Simulation summary

GeSi2O6 in C2/c, #15 (element: Si) was studied in GIPAW in r²SCAN-L, on the structure from r²SCAN, where its average isotropic NMR chemical shift of silicon-29 equals -107 ppm and its max. shielding span Ω(²⁹Si) equals 18 ppm.